| crystal | case | method | remark | result |
|---|---|---|---|---|
| the reaction Co(CH2CHCH2)(CO)3(g) + 2 SiH4(g) → CoSi2(s) + CH3CHCH2(g) + 3 CO(g) + 7/2 H2(g) | - | ωB97M-V with measured sublimation enthalpies and rev-vdW-DF2's formation energy of the solid | this method missed its lab check | ΔH(298 K) of reaction -2.15 eV |
| otherwise clean mixed-dimer GaP(001)-(2×4) surface | reaction C2H5* → H* + C2H4(g) (β-hydride elimination; the group's β H atom goes to a surface P atom that is bonded to its site) at the two atoms of one dimer (Ga-C2H5 and bare P), cell cross-section 2.36 nm² parallel to the surface | r2SCAN+rVV10 | not checked against measurements | activation energy E$_{a}$ 1.05 eV; reverse activation energy from the adsorbed products 0.31 eV; energetic span δE, max(E$_{j}$ − E$_{i}$) with state j after state i, desorption included 1.08 eV |
| interstitial O$_{2}$ in a-InGaZnO with In:Ga:Zn = 3:1:2 | - | DD-PBE0 | a learned potential made the glass; not checked against measurements, and a related check on crystals missed | standard deviation over sites beside voids of the effective correlation energy U 0.54 eV |
| MgO in the rock-salt structure | (111) film clamped to the lattice of TiN, space group R-3m, pseudocubic axes a ≤ b ≤ c | LDA | the same calculation in r2SCAN+rVV10 missed its lab check; functionals give different space groups; r2SCAN+rVV10 missed a lab check of how strain shifts anatase's soft mode | soft phonon frequency for polarization along a 409 cm⁻¹; soft phonon frequency for polarization along b 409 cm⁻¹; frequency of the soft mode polarized along c 409 cm⁻¹; soft-mode share of the a-axis lattice permittivity 0.33; fraction of the b-axis ionic permittivity due to the soft mode 0.33; ratio of the soft-mode dielectric strength to the ionic permittivity along c 0.33 |